Calculated properties

formula, symmetry, method, lowest q = 0 optical phonon frequency ν_opt (minus sign if imaginary) [1/cm]
NaNi2In2, "C2/m, no. 12", r2SCAN, 101.4